First-principles data

Y3Pd2Al9 (space group Immm, #71) was studied in r²SCAN, where its mean imaginary dielectric constant ε₂ due to interband transitions at wavelengths of 800 to 2500 nm equals 36.